DFT results

According to HSE06 (partly with r2SCAN force constants) + T-matrix and Boltzmann transport, a substitutional Li impurity at the Ga site ($\mathrm{Li_{Ga}}$) in wurtzite GaN (neutral, 2 unpaired electrons, 1e20 defects/cm³) (remark: the same calculation in r2SCAN missed its lab check; leaves out scattering by the defect's spin or reorientation; the change in the bonds probably reaches beyond the atoms calculated; from a small supercell, whose images affect the defect strongly; rough, as its distortion may be an artifact of one k-point) has a mean phonon scattering rate at 1 THz due solely to defect-induced IFC changes of 0.39 ns⁻¹, a mean phonon scattering rate at 1.5 THz due solely to defect-induced IFC changes of 2.1 ns⁻¹, a mean phonon scattering rate at 2 THz due solely to defect-induced IFC changes of 11 ns⁻¹, a mean phonon scattering rate at 3 THz due solely to defect-induced IFC changes of 93 ns⁻¹, a mean phonon scattering rate at 4 THz due solely to defect-induced IFC changes of 110 ns⁻¹ and a mean phonon scattering rate at 6 THz due solely to defect-induced IFC changes of 81 ns⁻¹.

According to PBEsol (partly with r2SCAN force constants) + T-matrix and Boltzmann transport, a Se substitutional ($\mathrm{Se_{Si}}$) in diamond cubic Si (space group Fd-3m) (neutral, 1e20 defects/cm³) (remark: the same calculation in r2SCAN missed its lab check; rough, as its electronic state depends on the k-points; the force constants are rough; sensitive to a small gap between the defect's levels) has a mean phonon scattering rate at 1 THz due solely to defect-induced IFC changes of 0.40 ns⁻¹, a mean phonon scattering rate at 1.5 THz due solely to defect-induced IFC changes of 2.4 ns⁻¹, a mean phonon scattering rate at 2 THz due solely to defect-induced IFC changes of 11 ns⁻¹, a mean phonon scattering rate at 3 THz due solely to defect-induced IFC changes of 160 ns⁻¹, a mean phonon scattering rate at 4 THz due solely to defect-induced IFC changes of 91 ns⁻¹ and a mean phonon scattering rate at 6 THz due solely to defect-induced IFC changes of 80 ns⁻¹.

At the r2SCAN + T-matrix and Boltzmann transport level, a substitutional Zr impurity at the Al site ($\mathrm{Zr_{Al}}$) in α-Al$_{2}$O$_{3}$ (space group R-3c) (neutral, 1 unpaired electron, 1e20 defects/cm³) (remark: this method missed its lab check; leaves out scattering by the defect's spin or reorientation) shows a mean phonon scattering rate at 2 THz due solely to defect-induced IFC changes of 1.4 ns⁻¹, a mean phonon scattering rate at 3 THz due solely to defect-induced IFC changes of 8.2 ns⁻¹, a mean phonon scattering rate at 4 THz due solely to defect-induced IFC changes of 32 ns⁻¹, a mean phonon scattering rate at 6 THz due solely to defect-induced IFC changes of 180 ns⁻¹, a mean phonon scattering rate at 8 THz due solely to defect-induced IFC changes of 140 ns⁻¹ and a mean phonon scattering rate at 12 THz due solely to defect-induced IFC changes of 140 ns⁻¹.

At the HSE06 (partly with r2SCAN force constants) + T-matrix and Boltzmann transport level, a Mo interstitial defect ($\mathrm{Mo_{i}}$) in cubic BAs (space group F-43m) (neutral, 1e20 defects/cm³) (remark: the same calculation in r2SCAN missed its lab check; from a small supercell, whose images affect the defect strongly) shows a mean phonon scattering rate at 1.5 THz due solely to defect-induced IFC changes of 1.8 ns⁻¹, a mean phonon scattering rate at 2 THz due solely to defect-induced IFC changes of 8.7 ns⁻¹, a mean phonon scattering rate at 3 THz due solely to defect-induced IFC changes of 260 ns⁻¹, a mean phonon scattering rate at 4 THz due solely to defect-induced IFC changes of 180 ns⁻¹, a mean phonon scattering rate at 6 THz due solely to defect-induced IFC changes of 130 ns⁻¹ and a mean phonon scattering rate at 8 THz due solely to defect-induced IFC changes of 130 ns⁻¹.